DFT results

wurtzite AlN (space group P63mc, #186), Pt-on-Al substitution, charge 0, spin 3/2, about C3v symmetry, nucleus: Al with 4 N at 1.87 to 1.89 Å, 3.1 Å from the atom with the most spin, mean of 3 alike by HSE06 (remark: the isotropic part lacks core polarization) => ²⁷Al Fermi contact coupling A_iso 0.67 MHz, ²⁷Al dipolar hyperfine coupling b (A_∥ = a_iso + 2b) 0.48 MHz